Simulation summary

Q: What does rev-vdW-DF2 give for Ga2AlAsSb2 in Cmc21 (remark: doubtful: it includes the strain energy of another functional's geometry)?
A: The heat of formation is -0.2 eV atom⁻¹.

Q: What does PBEsol give for a 2D sheet of In5GaTe5Se?
A: The heat of formation is -0.3 eV atom⁻¹.

Q: What does PBEsol give for tetragonal LiSbTe2 in P-421m, tetragonal?
A: The heat of formation is -0.4 eV atom⁻¹.

Q: What does PBE+D3 give for beta-Ga2O3 in C2/m, monoclinic (remark: doubtful: it includes the strain energy of another functional's geometry)?
A: The heat of formation is -1.9 eV atom⁻¹.
As measured, it has a formation enthalpy of -1090 kJ/mol.

Q: What does PBE give for tetragonal BaPbZr2O6 in P4/mmm, tetragonal (remark: doubtful: it includes the strain energy of another functional's geometry)?
A: The heat of formation is -3.0 eV atom⁻¹.

Task: estimate the SevenNet-l3i5 (machine-learned potential) result for α-cristobalite SiO2 in P41212.
Answer: heat of formation -2.8 eV atom⁻¹
Measurements on it find a formation enthalpy of -909.5 kJ/mol (α-cristobalite, 298 K).

Task: estimate the SevenNet-l3i5 (machine-learned potential) result for monoclinic Pb4HfSnSb2O13 in Cm, monoclinic.
Answer: heat of formation -1.7 eV atom⁻¹

Q: What does LDA give for rhombohedral GeSb2STe3 in R3m, rhombohedral?
A: The heat of formation is -0.1 eV atom⁻¹.

Task: estimate the LDA result for SnSi5Ge3C3 in Pm (remark: doubtful: it includes the strain energy of another functional's geometry).
Answer: heat of formation 0.3 eV atom⁻¹

Q: What does PBE+SOC give for Ta3Nb3CN5 in P4mm (remark: doubtful: it includes the strain energy of another functional's geometry)?
A: The heat of formation is -0.9 eV atom⁻¹.

Q: What does PBE give for orthorhombic ordered Hf0.5Zr0.5Al3 in Cmcm, orthorhombic (remark: doubtful: it relaxed to a cell whose proportions differ from the given one's by over 8%)?
A: The heat of formation is -0.4 eV atom⁻¹.

Q: What does r²SCAN give for orthorhombic SnTiO4 in Pmmm, orthorhombic?
A: The heat of formation is -2.6 eV atom⁻¹.